Computed values

indium pyrosilicate [P2_1/c, No. 14] by AM05 -> computed bandgap 2.86 eV